First-principles data

MoO₂F adsorbed on the Mo (111) facet; detailed balance with unit sticking on r2SCAN+rVV10//rev-vdW-DF2 (remark: the same calculation in rev-vdW-DF2 missed its lab check on binding energies); log10 of the rate constant for desorption in s⁻¹ at 200 °C: -57.0; log10 of the rate constant for desorption in s⁻¹ at 300 °C: -43.7; log10 of the rate constant for desorption in s⁻¹ at 400 °C: -34.4